formula, system, functional, remark, "lg(k/s⁻¹), adsorbed state → TS, at 300 °C", "lg(k/s⁻¹), adsorbed state → TS, at 400 °C"
α-cristobalite SiO₂(101) surface with a single-silanol density of 4.9 nm⁻², "reaction O-WF5* + Si2H6 → O-WHF4* + SiH2(SiH3)F (ligand swap with a co-reactant; following O-H* + WF6 → O-WF5* + HF; the grafted W is bonded to one O of the surface), surface cell area 1.63 nm²", transition-state theory on ωB97M-V//r²SCAN+rVV10, not checked against measurements, 1.0, 2.5